Calculated properties

RPBE run on Ta2VC3 (#139) finished: electronic DOS in a window of about ±0.4 eV centered on the Fermi energy = 0.432 states/eV per atom
LDA run on Ta2Hf2CN3 (#187) finished: electronic DOS in a window of about ±0.4 eV centered on the Fermi energy = 0.299 states/eV per atom